First-principles data

Task: estimate the r2SCAN result for AuP in Imma.
Answer: Au 5d orbital occupancy per atom 9.6, mean energy of the filled gold 5d states measured from the valence band edge -3.35 eV, P 3p orbital occupancy per atom 3.5 and mean energy of the filled phosphorus 3p states measured from the valence band edge -4.16 eV